First-principles data

r2SCAN meta-GGA run on CuNiLa2O6, slab cut parallel to the (11-20) plane, thickness of about 11 Å, with substitution of the outermost O by N (remark: doubtful) finished: D(E) averaged from about 0.2 eV below to about 0.2 eV above E_F = 0.212 states/eV per atom, DOS spin polarization near E_F = 16.85 %, largest local spin magnetic moment μ_spin = 1.041 Bohr magnetons